Calculated properties

With HSE06 hybrid DFT, we obtain for MnPb2 (I4/mcm) (+4.5% shear strain between [110] and [001]) a lowest optical phonon at the zone centre (negative if imaginary) of 31.69 cm⁻¹.
Calculations on Sn₂Cd₂P₃Sb (C2, no. 5) (under biaxial strain of +4.5% in the (010) plane) with HSE06 hybrid DFT yield a calculated band gap of 0.37 eV.
Calculations on V4SnO2Se (P-6m2) with LDA+U yield a calculated band gap of 0.00 eV.
Calculations on TaS₂IBr (P-1, no. 2) with vdW-DF3-opt2 yield a calculated band gap of 1.27 eV.